DFT results

Compound, Symmetry, Case, Method, Remark, Only stable charge [e]
zinc-blende InSb, F-43m, phosphorus substitutional on antimony, r²SCAN+rVV10 with HSE06 band edges, this method missed its lab check, 0.00
ordered InAs0.25P0.75, P-43m, "nitrogen substitutional on phosphorus, alloy with ordered site occupancies", DD-RSH-CAM, -, 0.00
InAl7N8, Cm, "Ga on In's site, an ordered alloy", DD-RSH-CAM, -, 0.00
GaSb-I, -, oxygen interstitial defect, r²SCAN+rVV10 with HSE06 band edges, a lower state may be missing; a further charge may be stable, 0.00
rhombohedral GeTe, -, sodium interstitial defect, HSE, a lower state may be missing; the carriers may be the host's own; a further charge may be stable; this method missed its lab check, 1
Si2CN4, Aea2, sodium interstitial defect, HSE, a lower state may be missing; the carriers may be the host's own; a further charge may be stable; this method missed its lab check, 1
zinc-blende ZnSe, F-43m, oxygen substitutional on selenium, r²SCAN with HSE06 band edges, -, 0.00
B3 AlSb, -, phosphorus substitutional on antimony, DD-RSH-CAM, -, 0.00
rhombohedral Sb2Te3, R-3m, As on Sb's site, DD-RSH-CAM, this method missed its lab check, 0.00
zinc-blende GaP, F-43m, aluminum substitutional on gallium, HSE, -, 0.00
wurtzite AlN, P63mc, gallium substitutional on aluminum, r²SCAN with HSE06 band edges, -, 0.00
zinc-blende Ge0.5Si0.5, -, tin substitutional on silicon, r²SCAN with HSE06 band edges, -, 0.00